Crystal & Symmetry & System & Theory & Remark & Result & lab value \\
\hline
(100) Mg$_{2}$Zn$_{3}$Se$_{5}$ surface & I$\bar{4}$m2, #119 & 6.1 Å film & HSE06 & - & electron affinity χ 3.38 eV & - \\
Y$_{2}$Pd$_{4}$CuGa$_{3}$ & P$\bar{4}$m2, #115 & neutral Cu-on-Ga antisite defect (5-fold site), 40-atom cell, from the pure elements & r2SCAN+SOC & doubtful: it includes the strain energy of another functional's geometry & E$_{f}$ 1.23 eV & - \\
(100) Al$_{2}$BP$_{2}$As surface & I$\bar{4}$m2, #119 & 9.1 Å film & HSEsol & doubtful: it includes the strain energy of another functional's geometry & γ$_{surf}$ 0.91 J m⁻² & - \\
dititanium nitride & P$\bar{3}$1m, #162 & - & HSE06 & - & density of states within about 0.2 eV of the Fermi energy 0.519 states/eV per atom & - \\
Ag$_{2}$GeTe$_{3}$ & Cc, #9 & - & SevenNet-0 (machine-learned potential) & - & frequency of the lowest Γ-point optical mode (negative values denote imaginary frequencies) 15.05 1/cm & - \\
PtAg$_{15}$ & P$\bar{6}$m2, #187 & neutral interstitial C atom, 32-atom cell & HSE06 & - & density of states within about 0.4 eV of the Fermi energy 0.227 states/eV per atom & - \\
SrYPb6 & Fm-3m & - & HSE06 & - & density of states within about 0.4 eV of the Fermi energy 0.416 states/eV per atom & - \\
TlIrCrO$_{6}$ & P312, #149 & neutral interstitial Cu atom, 27-atom cell & PBEsol & doubtful & density of states within about 0.4 eV of the Fermi energy 0.564 states/eV per atom; spin polarisation in the vicinity of the Fermi level 42.32 %; total magnetic moment per cell 1.153 μ_B; largest local magnetic moment (spin contribution) 1.603 μ_B & - \\
copper metasilicate & Pmma, #51 & - & optB86b-vdW & not the ground state & largest local magnetic moment (spin contribution) 0.635 μ_B & - \\
BaAgZn$_{2}$ & R$\bar{3}$m, #166 & - & HSE06 & doubtful: it includes the strain energy of another functional's geometry & formation energy per atom -0.19 eV atom⁻¹ & - \\
Ti$_{2}$Ge & P$\bar{6}$2m, #189 & - & r2SCAN & - & a 6.929 Å; unit-cell parameter c 3.516 Å; mass density 5.736 g/cc; ⟨d$_{NN}$⟩ 2.611 Å; closest atom–atom distance 2.512 Å & - \\
HfZrAg & I4mm, #107 & - & PBEsol & - & density of states within about 0.2 eV of the Fermi energy 0.517 states/eV per atom; Fermi velocity averaged over the Fermi surface 4.400 10⁵ m/s; Voigt–Reuss–Hill shear modulus 49.41 GPa; E$_{VRH}$ 130.2 GPa; C$_{11}$ 183.8 GPa; C$_{12}$ 65.03 GPa & - \\
V$_{9}$Te$_{7}$Se & P1, #1 & - & HSE06 & doubtful: it includes the strain energy of another functional's geometry & mixing enthalpy with respect to P1 V$_{9}$Se$_{8}$ and P1 V$_{9}$Te$_{8}$ 1.407 meV atom⁻¹ & - \\
NiCu$_{2}$Al$_{2}$ & - & (010)-cut slab, about 7 Å thick ({001} on the underlying tetragonal axes), with Ga for the outermost Al & r2SCAN & - & work function Φ 4.55 eV & - \\
(110) Zr$_{5}$In$_{3}$ surface & Fmmm, #69 & 12.7 Å film & r2SCAN+rVV10 & - & density of states within about 0.2 eV of the Fermi energy 1.103 states/eV per atom & - \\
In$_{3}$Ga$_{3}$As$_{2}$Sb$_{4}$ & C222, #21 & - & HSE12s & - & density of states within about 0.4 eV of the Fermi energy 0.342 states/eV per atom & - \\
Zr$_{6}$C$_{2}$N & P4$_{2}$/mnm, #136 & - & HSE06 & - & density of states within about 0.4 eV of the Fermi energy 0.450 states/eV per atom & - \\
Ti$_{3}$Nb$_{2}$ & I4/mmm, #139 & - & r2SCAN+D3(BJ) & - & density of states within about 0.2 eV of the Fermi energy 1.586 states/eV per atom & - \\
RbCaH3 & Pm-3m & - & PET-OMat-S+D3(BJ) (machine-learned potential) & - & polycrystalline longitudinal elastic wave velocity v$_{l}$ 4.716 km/s; v$_{t}$ (polycrystal) 2.938 km/s; elastic-constant Debye temperature T$_{D}$ 368.2 K & - \\
Ba$_{3}$Au$_{4}$Al$_{4}$ & I$\bar{4}$2m, #121 & Sr on the Ba site, 1 in 9 & HSE06 & - & density of states within about 0.4 eV of the Fermi energy 0.579 states/eV per atom & - \\
A15 V$_{3}$Ir & - & Ge on the Ir site, 1 in 8 & BLYP & - & density of states within about 0.4 eV of the Fermi energy 0.878 states/eV per atom & - \\
MgRhPdZn & F$\bar{4}$3m, #216 & - & PBEsol & - & density of states within about 0.2 eV of the Fermi energy 0.304 states/eV per atom; Fermi velocity averaged over the Fermi surface 6.652 10⁵ m/s; Voigt–Reuss–Hill shear modulus 68.55 GPa; E$_{VRH}$ 178.4 GPa; C$_{11}$ 210.0 GPa; C$_{12}$ 119.2 GPa & - \\
(110) CsBr$_{2}$ surface & I4/mmm, #139 & 13.8 Å film & HLE17 & - & theoretical lowest direct bandgap 2.334 eV & - \\
SrInN & P4/nmm, #129 & - & r2SCAN+D3(BJ)-ATM & - & mean atomic volume 20.6 Å^3/atom & - \\
In$_{2}$PSb & P2$_{1}$/m, #11 & - & PBEsol & - & density of states within about 0.2 eV of the Fermi energy 0.374 states/eV per atom & - \\
TiMoReS$_{6}$ & - & neutral Mo-on-S antisite defect (next to 2 Mo and 1 Ti) in a sheet, 27-atom cell & PBEsol & - & density of states within about 0.4 eV of the Fermi energy 0.224 states/eV per atom & - \\
(001) MoCoNi$_{2}$ surface & Cmcm, #63 & 6.2 Å film & r2SCAN & - & theoretical E$_{g}$ 0.00 eV & - \\
4H-SiC & P63mc & neutral Co interstitial, 72-atom cell & HSE06 & doubtful & theoretical widest band gap in the vicinity of the Fermi level 1.531 eV & undoped SiC (4H, P63mc): band gap = 3.27 eV (298 K) \\
Cs$_{2}$N$_{3}$Cl & P4/mbm, #127 & - & M06-SX & - & theoretical E$_{g}$ 5.32 eV & - \\
Ca2PtO4 & Pbam & - & r2SCAN+rVV10 & - & formation energy per atom -2.26 eV atom⁻¹ & - \\
Zr$_{2}$PdNi$_{2}$ & - & (100)-cut slab, about 10 Å thick (on the ordered crystal's own axes), with Au for the outermost Ni & HSE06 & - & theoretical E$_{g}$ 0.00 eV & - \\
Pb$_{2}$CdO$_{2}$I$_{2}$ & - & N on the O site in a sheet, 1 in 10 & r2SCAN & - & electron affinity χ 5.05 eV & - \\